First-principles data

| compound | space group | method | modulus of rigidity [GPa] | elastic modulus (E) [GPa] |
|---|---|---|---|---|
| Ca2PbSnTe4 | P4/mmm | r2SCAN meta-GGA | 25 | 63 |
| K2MgGeSe4 | I-42m, no. 121 | r2SCAN+rVV10 | 17 | 42 |
| orthorhombic YAlO3 | - | r2SCAN meta-GGA | 125 | 314 |
| Rb2Ba2O3 | R-3m, no. 166 | r2SCAN meta-GGA | 11 | 26 |
| LaThH4 | P4/mmm, no. 123 | r2SCAN meta-GGA | 37 | 96 |
| Ga2GeTe | I-42d | r2SCAN meta-GGA | 33 | 83 |
| Fe2ZrO5 | Cmcm, no. 63 | r2SCAN+U | 65 | 172 |
| Ca7Ge3N2 | I4/mmm, no. 139 | r2SCAN meta-GGA | 23 | 60 |